Calculated properties

HSE06 ΔSCF on r²SCAN+rVV10 geometries gives an O atom (in H2O, which has no bond to the surface; bonded to 2 H; accepting an H bond from N, donating an H bond to N) of reacted H2O2 (split into H2O (with no bond to the surface) and O (on Si)) on (2×1)-reconstructed Si(100) surface with one Si–NH2 and one Si–H per dimer, all Si–NH2 on the same side of the row (adsorbed at an areal density of 0.85/nm²) (remark: not checked against measurements; other products may be lower) an O 1s core-level shift (CLS) referenced to the O with H and O as bonded neighbors in isolated gas-phase H2O2 of -4.39 eV.